Simulation summary

formula; system; functional; remark; Zr 3d5/2 core-electron binding energy (CEBE) from the adsorbate-free substrate's vacuum level on a scale anchored to one measured line [eV]
clean (-111) face of ZrO2 in the monoclinic phase; "surface Zr atom (bonded to 6 O, and to O of the adsorbate; 0.8 Å below the adsorbate-free surface's top heavy atom; one of 2 alike) beside reacted H2O2 (split into HO2 (on Zr) and H (on O)), adsorbate coverage of 0.75 per nm²"; HSE06 ΔSCF on r2SCAN+rVV10 geometries; "its lab check passed, but had no case like this; its calibration, in a metal, may not carry over; other products may be lower; less sure for a transition metal in a compound"; 186.71